DFT results

[r²SCAN] Ti2AlC in P63/mmc, interstitial Ge: Bader charge on Ge = -2.36 e, Ge magnetic moment = 0 μB, V_rel = 9.8 Å3, d_min(Ge-Al) = 2.39 Å, d_min(Ge-Ti) = 2.83 Å